DFT results

According to DFT-PBE, NaDyPt4 in F-43m (remark: 4f moments left out) has a magnetic moment of 0.0 μ_B/atom.
At the optB88-vdW level, AsAuTe in Pca21, no. 29 shows a magnetic moment of 0.0 μ_B/atom.
At the DFT-PBE level, Au3Tm in Pmmn, no. 59 (remark: 4f moments left out) shows a magnetic moment of 0.0 μ_B/atom.
According to r2SCAN+rVV10, Nd2Th2Si3S in P4/mmm (remark: 4f moments left out) has a magnetic moment of 0.0 μ_B/atom.